{"compound": "scandium lead nitride (Sc₃Pb₂N₂)", "space_group": "R3̄m", "method": "DFT (r2SCAN)", "total magnetic moment per atom [μB/atom]": 0.07}
{"compound": "Ti4SiB7", "space_group": "Cmcm", "system": "element: Si", "method": "DFT (PBEsol)", "surface energy for the energetically favored orientation and termination [J m⁻²]": 1.72, "work function ϕ of the energetically favoured termination of the easiest-to-form crystal face [eV]": 4.37, "top-view Si coverage of the most stable facet [%]": 82}
{"compound": "double perovskite La₂NiPtO₆", "system": "(101̄)-oriented surface", "method": "DFT (r2SCAN)", "E_surf [J m⁻²]": 1.53}
{"compound": "Gd₁₂Ga₆Al₁₀Hf₃O₄₈", "space_group": "R3̄", "method": "hybrid DFT (HSE06)", "calculated smallest direct band-gap energy Eg,dir [eV]": 5.15}
{"compound": "RbAsS₆", "space_group": "Pmn2₁", "method": "r2SCAN+rVV10", "equilibrium morphology flatness": 1.03}
{"compound": "HfMoB₂C", "space_group": "P6̄m2", "method": "DFT (r2SCAN)", "average volume per atom [Å3/atom]": 10.1}
{"compound": "Ti₃Cu₂Ag intermetallic", "space_group": "P4/nmm", "system": "(001)-oriented surface", "method": "DFT (r2SCAN)", "work function [eV]": 3.72}
{"compound": "tantalum(V) oxide", "space_group": "Cmmm", "method": "r2SCAN+rVV10", "shear modulus [GPa]": 51, "Young's modulus of elasticity [GPa]": 137, "observed": "Ta2O5 (phase not stated): shear modulus 58 GPa (effective C44 of textured sputtered film, surface acoustic waves), Young's modulus 144 GPa (film, dual ion beam sputtered, after annealing)"}
{"compound": "copper chromium molybdenum oxide (CuCrMo₂O₈)", "space_group": "P1̄", "method": "r2SCAN+U", "maximum magnetic moment on an individual atom [μ_B]": 2.37, "magnetisation μ0M [T]": 0.00, "energy advantage of parallel spin alignment over the best alternative arrangement [meV per magnetic atom]": -4}
{"compound": "calcium dihydride", "space_group": "Fm3̄m", "method": "hybrid DFT (HSE06)", "calculated bandgap [eV]": 1.08}
{"compound": "ruthenium thallium phosphide (Ru₂TlP₂)", "space_group": "I4/mmm", "method": "DFT (r2SCAN)", "average volume per atom [Å3/atom]": 20.8}
{"compound": "calcium lanthanum platinum arsenide (CaLa₂Pt₃As₃)", "space_group": "R3̄c", "system": "neutral La vacancy (VLa), in the lanthanum-rich limit", "method": "DFT (r2SCAN)", "energy of formation [eV]": 5.53}